Computed values

LDA on r²SCAN+rVV10 geometries gives a vacuum-separated HfO₂ (100) slab containing 6 cation planes and constructed from the non-centrosymmetric orthorhombic structure (space group Pca2_1) (c-axis polarization, 3 H₂O added to each side of the slab, in-plane cell area 25 Å²) (remark: not checked against measurements; some molecules are loosely bound and turn easily; sensitive to the arrangement of H) a magnitude of the vacuum potential step across the slab of 0.03 eV.

r²SCAN on r²SCAN+rVV10 geometries predicts that an m-ZrO₂ (1̄01) slab in vacuum (P21/c, 8 cation layers) (each face with 3 O exchanged for NH per 35 Å²) (remark: not checked against measurements; sensitive to the arrangement of H) has a magnitude of the vacuum potential step across the slab of 0.00 eV.

HSE06 on r²SCAN+rVV10 geometries gives an m-Hf₀.₅Zr₀.₅O₂ (010) slab in vacuum (P21/c, 6 cation layers) (layered Hf/Zr ordering, 2 adsorbed HF per face, 27 Å² surface cell) (remark: not checked against measurements; sensitive to the arrangement of H) a magnitude of the vacuum potential step across the slab of 0.02 eV and a change in ionization potential relative to the bare film (from the bulk VBM, averaged over both surfaces) of -0.55 eV.

r²SCAN+rVV10 gives an unsupported (101) slab of rutile TiO₂ (space group P42/mnm) containing 6 cation layers ((2×1) cell, 1 NH₃(ads)/50 Å² on each side) (remark: not checked against measurements; sensitive to the arrangement of H) a magnitude of the vacuum potential step across the slab of 0.00 eV and a change in ionization potential relative to the bare film (from the bulk VBM, averaged over both surfaces) of -1.29 eV.

LDA on r²SCAN+rVV10 geometries predicts that the 6-cation-layer free-standing (100) slab of C2/m θ-Al₂O₃ (indices based on a 11.8 × 2.9 × 5.6 Å unit cell, 2×1 supercell, coverage of 2 H₂O per 33 Å² on each side) (remark: not checked against measurements; sensitive to the arrangement of H) has a magnitude of the vacuum potential step across the slab of 0.00 eV.

PBEsol on r²SCAN+rVV10 geometries predicts that a β-Ga₂O₃ film (C2/m phase, (001) orientation, free-standing, 6 cation layers) (indexed on a 12.2 × 3.0 × 5.8 Å cell, 2×1 cell, with 2 × (O replaced by NH) on each face per 37 Å² cell) (remark: not checked against measurements; sensitive to the arrangement of H) has a magnitude of the vacuum potential step across the slab of 0.00 eV.